Calculated properties

- polar Pca2_1 ZrO2(001) slab between the N faces of two MoN(0001) electrodes shorted together, 8 cation layers thick, NiAs-type MoN strained to match the film, abrupt interfaces, single domain, polarization referenced to cubic fluorite: RPBE on r2SCAN+rVV10 geometries (remark: the same calculation in HSE06 missed its lab check; the electrode is strained by up to 7.6%; an electrode reconstructed) p-type SBH (polarization into the interface) 0.93 eV
- a shorted capacitor of polar (Pca21) HfO2 (001) between Co-ended CoSi2(001) electrodes, 8 cation planes thick, fluorite-type CoSi2 strained to fit the film, abrupt single-domain model, polarization counted from cubic fluorite: LDA on r2SCAN+rVV10 geometries (remark: the same calculation in HSE06 missed its lab check; the electrode is strained by up to 5.6%) p-type SBH (polarization into the interface) 1.38 eV
- a shorted capacitor of polar (Pca21) Hf0.5Zr0.5O2 (001) between Rh(111) electrodes, 8 cation planes thick, ordered alloy, fcc Rh strained to fit the film, abrupt single-domain model, polarization counted from cubic fluorite: PBEsol with a finer k-mesh on r2SCAN+rVV10 geometries (remark: the same calculation in HSE06 missed its lab check; the electrode is strained by up to 5.4%) p-type SBH (polarization into the interface) 1.57 eV
- FE HfO2(001) (Pca2_1) between Ni-terminated NiSi2(001) plates with no voltage across them, tFE = 8 cation layers, NiSi2 (fluorite type) strained to match the FE, single domain, abrupt electrode/FE interfaces, P = 0 for cubic fluorite: PBEsol with a finer k-mesh on r2SCAN+rVV10 geometries (remark: the same calculation in HSE06 missed its lab check; the electrode is strained by up to 6.7%) p-type SBH (polarization into the interface) 1.57 eV